Calculated properties

The etch step (*Si)2SiF2 + F(g) → (*Si)SiF3 + *Si• (F• breaking the Si-Si back bond; once the site has reacted with 1 F2) on (111) surface of silicon with one F atop every top-layer Si atom (in-plane supercell area: 1.15 nm2) was studied in r2SCAN+rVV10 (remark: an adsorbed atom starts beneath the surface; the path was followed in a higher electronic state), where its Si-F distance of the newly formed bond in the product equals 1.57 angstrom.
Within r2SCAN+rVV10, the etch step (*NH)2(*O)Si(OH) + HF(g) → (*NH)(*O)SiF(OH) + *NH2 (HF breaking the Si-N back bond) on amorphous Si2N2O with 1.7 NH2, 3.4 OH and 3.4 NH per nm² (at the Si that starts bonded to O at 1.62, O at 1.66, N at 1.70 and N at 1.73 Å, whose 1.73 Å bond breaks, 1.18 nm² cell) (remark: its edge-sharing tetrahedra may be unusually reactive; one patch of a glass that a learned potential made; one site of one small amorphous model; the surface is metastable, as it has a lower form) is found to have a product Si-F bond length (new bond) of 1.60 angstrom and a product N-H bond length (new bond) of 1.01 angstrom.
The etch step (*O)2SiF2 + CH3F(g) → (*O)SiF3 + *OCH3 (CH3F breaking the Si-O back bond; once the site has reacted with 1 HF) on amorphous SiO2 surface bearing 4.1 OH per square nanometer (reacting Si: initial d(Si-F) = 1.57, 1.58 Å, d(Si-O) = 1.60, 1.61 Å, 1.61 Å bond broken, 1.45 nm² supercell) was studied in r2SCAN+rVV10 (remark: one patch of a glass that a learned potential made; one site of one small amorphous model; the surface is metastable, as it has a lower form), where its product Si-F bond length (new bond) equals 1.58 angstrom and its product O-C bond length (new bond) equals 1.44 angstrom.
The etch step (*Ge)(*GeF)(*Si)SiF + HF(g) → (*Ge)(*Si)SiF2 + *GeHF (HF breaking the Si-Ge dimer bond) on Si0.5Ge0.5(100)-2×1 capped with one F per dimer atom (1.22 nm² cell, Si site starting with bonds of 1.59 Å to F, 2.36 Å to another Si, and 2.39 and 2.47 Å to Ge) was studied in r2SCAN+rVV10 (remark: one random arrangement of the alloy), where its Si-F distance of the newly formed bond in the product equals 1.60 angstrom and its Ge-H distance of the newly formed bond in the product equals 1.52 angstrom.
Within r2SCAN+rVV10, the etch step (*N)2SiF2 + HF(g) + iPrOH(g) → (*N)SiF3 + *NH + CH3(CH(CH3)(OH))(g) (HF breaking the Si-N back bond, with iPrOH as the proton's relay; once the site has reacted with 1 HF; the site also has a dative bond to *NH2) on β-Si3N4(0001) (NH2: 6.0 nm⁻², NH: 6.0 nm⁻²) (lateral cell size: 1.50 nm²) is found to have a product Si-F bond length (new bond) of 1.69 angstrom and a product N-H bond length (new bond) of 1.01 angstrom.